Simulation summary

- Pt3LaBa4O12 in C2/m: r²SCAN average Ba Bader charge 1.62 e, average La Bader charge 2.08 e, average Pt Bader charge 1.58 e, average O Bader charge -1.11 e
- CrZrGe in Pnma: r²SCAN average Zr Bader charge 1.38 e, average Cr Bader charge 0.30 e, average Ge Bader charge -1.68 e
- KVBr3 in P63/mmc: r2SCAN+U+rVV10 average K Bader charge 0.89 e, average V Bader charge 1.32 e, average Br Bader charge -0.74 e
- FeLaB in P4/nmm: r2SCAN+rVV10 average La Bader charge 0.98 e, average Fe Bader charge 0.19 e, average B Bader charge -1.17 e
- Hf3Pd4Sb4 in I-42m: r²SCAN average Hf Bader charge 1.75 e, average Pd Bader charge -1.05 e, average Sb Bader charge -0.27 e
- PaNiPb2S5 in Cmc2_1: r²SCAN average Pb Bader charge 1.12 e, average Ni Bader charge 0.54 e, average Pa Bader charge 2.27 e, average S Bader charge -1.01 e
- C17H15IO2S in P-1: r2SCAN+rVV10 average C Bader charge 0.01 e, average H Bader charge 0.05 e, average O Bader charge -1.25 e, average S Bader charge 1.37 e, average I Bader charge 0.13 e
- benitoite-type BaSi4O9: r²SCAN average Ba Bader charge 1.70 e, average Si Bader charge 3.34 e, average O Bader charge -1.68 e